1. ferroelectric orthorhombic HfO2, scandium-on-hafnium substitution, charge 0, spin 1/2, about C1 symmetry: DD-PBE0 on HSE06 geometries (remark: a lower, rearranged state exists; the electron may be partly the host's own) summed spin population Σρ(Hf) -0.03 electrons, summed spin population Σρ(O) 1.04 electrons, summed spin population Σρ(Sc) -0.01 electrons